Computed values

With r²SCAN, we obtain for CaMg2Au4 (I4/mmm) an E_f of -0.67 eV/atom.

Calculations on BaLu2Te4 (No. 62) with r²SCAN+rVV10 yield an E_f of -1.75 eV/atom.